Simulation summary

[LDA] ZrVC2 (P4/mmm), P on the C site (P_C) (next to 4 V and 2 Zr), 1-in-16 replacement: substitution energy = -0.26 eV
[r2SCAN+rVV10] YCoGa5 (P4/mmm), Pd on the Co site (Pd_Co), 1-in-4 replacement: substitution energy = -0.51 eV
[GGA-PBE] ordered Ge0.125Si0.875 (R3m), Co on the Si site (Co_Si) (site 7 of 7), 1-in-28 replacement: substitution energy = 1.41 eV
[GGA-PBEsol] KMo3Se3 (P63/m), S on the Se site (S_Se), 1-in-12 replacement: substitution energy = -0.32 eV
[PET-OMat-S (machine-learned potential)] ordered Ga0.25Al0.75Sb (R3m), Hg on the Ga site (Hg_Ga), 1-in-4 replacement: substitution energy = 0.80 eV
[GGA-PBE] ordered W0.5Mo0.5Al5 (P312), Si on the Al site (Si_Al) (site 2 of 5), 1-in-30 replacement (remark: doubtful: it includes the strain energy of another functional's geometry): substitution energy = 0.55 eV
[GGA-PBE] Al7P2As5 (R3m), Be on the Al site (Be_Al) (site 1 of 7), 1-in-21 replacement: substitution energy = 1.53 eV
[PBE+D3(BJ)] ordered Sn0.25Si0.75C (P-43m), Al on the Sn site (Al_Sn), 1-in-8 replacement (remark: doubtful: it includes the strain energy of another functional's geometry): substitution energy = -1.16 eV
[SCAN] Y2CH2 (P-3m1), B substituting for C, 1 in 6 (remark: doubtful: it includes the strain energy of another functional's geometry): substitution energy = 1.91 eV
[GGA-PBE] Ga4ScAlN6 (Cm), S substituting for N (site 2 of 6), 1 in 18: substitution energy = 2.65 eV
[GGA-PBEsol] KPd2O3 (R-3m), Sr substituting for K, 1 in 8: substitution energy = -1.67 eV
[LDA] ordered InAs0.5P0.5 (P3m1), Fe on the In site (Fe_In) (next to 1 As and 3 P), 1-in-18 replacement (remark: doubtful: it includes the strain energy of another functional's geometry): substitution energy = 1.80 eV
[SevenNet-0 (machine-learned potential)] TaWSe4 (P-6m2), P on the Se site (P_Se) (next to 3 Ta), 1-in-16 replacement (remark: doubtful: it includes the strain energy of another functional's geometry): substitution energy = 0.39 eV
[GGA-PBEsol] InGa2N3 (P3m1), Sb on the In site (Sb_In) (site 2 of 2), 1-in-6 replacement (remark: doubtful): substitution energy = 1.61 eV
[AM05] AgSnSe2 (R-3m), Cl on the Se site (Cl_Se), 1-in-14 replacement (remark: doubtful: it includes the strain energy of another functional's geometry): substitution energy = -0.36 eV
[GGA-PBEsol] Hf5Zr (P-6m2), Ta on the Hf site (Ta_Hf) (site 2 of 3), 1-in-20 replacement: substitution energy = 0.64 eV
[GGA-PBEsol] ordered Ta0.5Nb0.5Cr2 (F-43m), Hf on the Ta site (Hf_Ta), 1-in-4 replacement: substitution energy = -0.05 eV
[PET-OMAD-S (machine-learned potential)] NbWMoC3 (P3m1), B on the C site (B_C) (next to 3 Mo and 3 Nb), 1-in-12 replacement: substitution energy = 0.61 eV
[r²SCAN] Ca5Si3 (Fmmm), Al on the Si site (Al_Si) (8-fold site), 1-in-12 replacement: substitution energy = 1.01 eV
[LDA] ZrO2 (P42/nmc), La substituting for Zr, 1 in 8: substitution energy = 3.35 eV
[GGA-PBEsol] BP (P63/mmc), C on the P site (C_P), 1-in-18 replacement (remark: doubtful: it includes the strain energy of another functional's geometry): substitution energy = 1.50 eV
[LDA] Mg2CdZnO4 (P4/mmm), N on the O site (N_O) (next to 2 Cd and 4 Mg), 1-in-16 replacement (remark: doubtful: it includes the strain energy of another functional's geometry): substitution energy = 4.61 eV
[GGA-PBEsol] In2Ga4PAs5 (Pmm2), Zn on the Ga site (Zn_Ga) (next to 3 As and 1 P), 1-in-8 replacement: substitution energy = 0.68 eV
[GGA-PBE] W2AlN (P63/mmc), B on the N site (B_N), 1-in-8 replacement: substitution energy = 0.02 eV
[GGA-PBE] GaSb, Se on the Sb site (Se_Sb), 1-in-16 replacement: substitution energy = -0.10 eV
[r2SCAN+rVV10] LiMg2Ga (Fm-3m), In substituting for Li, 1 in 8 (remark: doubtful: it includes the strain energy of another functional's geometry): substitution energy = 0.81 eV
[GGA-PBEsol] CoSi2 (R-3m), Fe on the Co site (Fe_Co), biaxial ε_∥ = -2.25% on (111), doping level 1/8: substitution energy = 0.62 eV
[GGA-PBEsol] Sr2ZrTiO6 (I4/m), Ta on the Zr site (Ta_Zr), 1-in-4 replacement: substitution energy = 1.47 eV
[PET-OMat-S (machine-learned potential)] B20 CoSi (P213), Ga substituting for Si, 1 in 16: substitution energy = 0.66 eV
[r²SCAN] FeCo3 (P4/mmm), Ru on the Co site (Ru_Co) (next to 12 Co), 1-in-24 replacement: substitution energy = 0.66 eV
[LDA] Mo3ReS5Se3 (Pm), As substituting for Se (site 2 of 3), 1 in 6 (remark: doubtful: it includes the strain energy of another functional's geometry): substitution energy = 0.20 eV
[PET-OMat-S (machine-learned potential)] NbSi3C4 (P3m1), N substituting for C (site 2 of 4), 1 in 16: substitution energy = -1.74 eV